r²SCAN run on film of BiCd on amorphous Al₂O₃ (remark: a learned potential made the glass; this method failed a lab check: effective work function on HfO₂) finished: effective work function (EWF) = 4.09 eV
r²SCAN+rVV10 run on I4/mmm In(101) on Fm-3m Cu(111) finished: interface separation energy = 2.07 J/m2, shortest interatomic distance across the interface = 2.58 Å, contact potential = -0.940 eV
r²SCAN+rVV10 run on cubic Xe(110) on top of cubic NbRuSb(110) finished: interface separation energy = 0.373 J/m2, shortest interatomic distance across the interface = 3.12 Å, interface dipole Δ = -1.09 eV
r²SCAN+rVV10 run on α-Mg₃Sb₂(0001) on top of cubic SrTiO₃(100) finished: interface separation energy = 1.60 J/m2, shortest interatomic distance across the interface = 2.03 Å, interface dipole Δ = 0.0520 eV